Simulation summary

AlCu [C2/m, no. 12], stoichiometric crystal, cell with β = 125° by PBEsol + transition-state theory with r2SCAN vibrations (remark: the same calculation in r2SCAN missed its lab check on diffusion in compounds; leaves out a mechanism that could be faster; a lower path may exist) → Arrhenius activation energy of the b-axis net-transport diffusion coefficient (not the tracer one) of Cu at 300 °C 1.73 eV, log₁₀(Db / cm² s⁻¹) for net Cu transport at 100 °C (non-tracer) -24.7, log₁₀(Db / cm² s⁻¹) for net Cu transport at 300 °C (non-tracer) -16.6, log₁₀(Db / cm² s⁻¹) for net Cu transport at 400 °C (non-tracer) -14.4
AlCu3 [Pmmn, no. 59], 0.2 at.% excess Cu, with the a axis shorter than b by RPBE + transition-state theory with r2SCAN vibrations (remark: the same calculation in r2SCAN missed its lab check on diffusion in compounds; leaves out a mechanism that could be faster; a lower path may exist) → activation energy for net-transport (non-tracer) diffusion of Cu along the c axis at 300 °C 1.68 eV, log₁₀ of the c-axis Cu diffusivity for net mass transport (not the tracer diffusivity) in cm²/s at 100 °C -23.7, log₁₀ of the c-axis Cu diffusivity for net mass transport (not the tracer diffusivity) in cm²/s at 300 °C -15.7, log₁₀ of the c-axis Cu diffusivity for net mass transport (not the tracer diffusivity) in cm²/s at 400 °C -13.5